Simulation summary

BEEF-vdW run on CaPd₂As₂P₂ in Immm finished: density of states within about 0.4 eV of the Fermi energy = 0.261 states/eV per atom, highest Γ-point phonon frequency of the simulation cell = 405.6 cm-1
Hartree-Fock+SOC run on TaP (tantalum phosphide) in I4₁md, biaxially strained by +1.6% in the (001) plane finished: strain-induced change in total energy = 11.80 meV/atom, mean in-plane stress σ∥ (positive = tensile) = 7.036 GPa
PET-OMat-S (machine-learned potential) run on Sc₂Co₅IrB₄ in Cmmm (remark: doubtful: the cell and its end members may not have kept one structure) finished: ScIr₃B₂–ScCo₃B₂ mixing energy (P6/mmm endmembers as reference) = 1.011 meV/atom
optPBE-vdW run on MgScPtRh in F4̄3m finished: Fermi-surface average of vF = 4.283 10⁵ m/s, Voigt–Reuss–Hill shear modulus = 34.86 GPa, Young's modulus E in the Hill approximation = 96.02 GPa, C11 = 148.0 GPa, C12 = 121.8 GPa, C44 = 65.44 GPa
HSE06 run on KRb3Sr4As4 in I4mm finished: formation energy from the elements = -0.88 eV/atom
MS-PBEl run on RaAuSF in P4/nmm finished: hole conductivity effective mass (directional harmonic mean) = 0.676 m0
MACE-MPA-0 (machine-learned potential) run on YCoAl2 in Cmcm, on the lattice of YCoIn2 (remark: without LO-TO splitting) finished: highest optical phonon frequency at Γ = 230 cm-1
PBEsol run on BaAg₂SiTe₂SSe in Cm (remark: doubtful: the cell and its end members may not have kept one structure) finished: BaAg₂SiS₃Se–BaAg₂SiTe₃Se mixing energy (Cm endmembers as reference) = 14.61 meV/atom
LDA run on AlBP₂ in Pmn2₁, +2.4% axial strain in the [001] direction finished: strain-induced change in total energy = 5.721 meV/atom, stress along the uniaxial loading direction (positive for tension) = 4.996 GPa
HISS run on Mo₂Ru₂CN in Pm finished: V/N = 11.1 Å³ per atom
LAK run on YScO₃ (yttrium scandate) in R3c finished: V/N = 13.2 Å³ per atom
PBEsol run on BaHfAs₂ in P6₃/mmc finished: C33 = 130.0 GPa, C44 = 57.99 GPa, Hill-averaged Poisson ratio = 0.266, longitudinal acoustic velocity (polycrystalline average) = 3.996 km s⁻¹, polycrystalline shear wave velocity = 2.256 km s⁻¹, elastic Debye temperature θD = 254.4 K
PBEsol run on AgCNS in R3m, uniaxial ε_[11̄00] = +1.5%, ε⊥ = 0 finished: εs = 5.7
SCAN run on MgCdSSe in P6₃mc finished: formation energy from the elements = -1.14 eV/atom
r2SCAN run on AlGaPSb in Pmc2₁ finished: hole conductivity effective mass (directional harmonic mean) = 0.247 m0, Al₂PSb–Ga₂PSb mixing energy (Pmc21 endmembers as reference) = 7.039 meV/atom
HSE06 run on NaBeBi in P63/mmc finished: theoretical smallest valence-to-conduction band gap at the same k-point = 1.289 eV, hole conductivity effective mass (directional harmonic mean) = 0.191 m0, Voigt–Reuss–Hill shear modulus = 22.62 GPa, Young's modulus E in the Hill approximation = 55.06 GPa, C11 = 113.7 GPa, C12 = 28.74 GPa
HSE06+D3 run on CSe₂ (carbon diselenide) in Cmce, at 3 GPa finished: theoretical smallest valence-to-conduction band gap at the same k-point = 2.298 eV
SCAN0 run on W₂Mo₂S₇Se in P3m1, biaxially strained by +0.75% in the (0001) plane finished: theoretical Eg = 1.84 eV
PBEsol run on Ca₂CdZnSe₂S₂ in C2 finished: formation energy from the elements = -1.19 eV/atom
r2SCAN run on Sc3Ni2Zn in P4/mmm, -2.4% biaxial strain in the (100) plane finished: V/N = 16.1 Å³ per atom
PBEsol run on Hf2V4CN5 in P3m1, on the lattice of Hf2Ti4CN5 finished: theoretical Eg = 0.00 eV
r²SCAN+rVV10 run on Bi₂GeSb₂Te₇ in P3̄m1 finished: V/N = 32.6 Å³ per atom
HSEsol+SOC run on SrTaN₂ in R3̄m finished: density of states within about 0.2 eV of the Fermi energy = 0.277 states/eV per atom, Fermi-surface average of vF = 6.775 10⁵ m/s
PET-MAD-S 1.6+D3(BJ) (machine-learned potential) run on FrMgI₃ in P6₃/mmc finished: bulk modulus B = 14 GPa
r²SCAN+rVV10+SOC run on Sn3TeSe5 in R3, -1.5% biaxial strain in the (0001) plane finished: strain-induced change in total energy = 4.833 meV/atom, mean in-plane stress σ∥ (positive = tensile) = -1.921 GPa
GFN1-xTB (tight binding) run on zinc-blende Si₀.₅Ge₀.₅ in F4̄3m, at 3 GPa finished: theoretical smallest valence-to-conduction band gap at the same k-point = 1.844 eV
MACE-MPA-0 (machine-learned potential) run on Nb₃Au₂ in I4/mmm, biaxially strained by -1.2% in the (001) plane (remark: without LO-TO splitting) finished: highest optical phonon frequency at Γ = 207 cm-1
r²SCAN+rVV10 run on SnPbSeTe in P6₃mc, cell parameters taken from SnCdSeTe (remark: without LO-TO splitting) finished: highest optical phonon frequency at Γ = 185 cm-1
SevenNet-l3i5 (machine-learned potential) run on HfZrGe₂O₈ in Cm, at 20 GPa finished: V/N = 11.5 Å³ per atom
MS2 run on NiAl₃ (nickel trialuminide) in Pmmm (remark: doubtful) finished: Fermi-surface average of vF = 7.108 10⁵ m/s
PBEsol run on InGa₃Sb₂As₂ in R3m finished: V/N = 27.0 Å³ per atom
r2SCAN run on Ca₂Zn₂SiAs in P6̄m2 finished: in-plane ρ0 × λ (⊥ c) = 16.59 10⁻¹⁶ Ω m², ρλ along the c-axis = 36.31 10⁻¹⁶ Ω m², Hill-averaged Poisson ratio = 0.242, longitudinal acoustic velocity (polycrystalline average) = 5.055 km s⁻¹, polycrystalline shear wave velocity = 2.949 km s⁻¹, elastic Debye temperature θD = 350.9 K